Simulation summary

Task: estimate the r²SCAN result for PuCdAg2O6 in R-3, No. 148.
Answer: local magnetic moment on Ag 0.16 μB, local magnetic moment on Pu 1.09 μB and local magnetic moment on O 0.06 μB

Task: estimate the r2SCAN+U result for MnAg2Cl6 in P2_1/c, No. 14.
Answer: local magnetic moment on Ag -0.23 μB and local magnetic moment on Mn 3.85 μB